In dangling bond (backed by two P and one O) with Si in place of the In near the interface of Al2O3 on In-terminated InP(001), 0.3 Å into the InP from interface 2, the lower cation-terminated (001) face of InP against Al2O3 by TASK (remark: one site in one model; the defect moves or rebonds away from this site; the same calculation in HSE06 missed its lab check) -> E(+2/+1) − E_V, with E_V of InP 1.05 eV
a P vacancy near the interface of HfO2 on In-terminated InP(001), 2.0 Å into the InP from interface 2, the lower cation-terminated (001) face of InP against HfO2, at a site bonded to 4 In by r²SCAN (remark: one site in one model; one charge is only metastable; the defect moves or rebonds away from this site; includes a wider rearrangement of the stack; not converged with the cell's size; the same calculation in HSE06 missed its lab check) -> E(-1/-3) − E_V, with E_V of InP 1.38 eV, E(-3/-4) − E_V, with E_V of InP 1.91 eV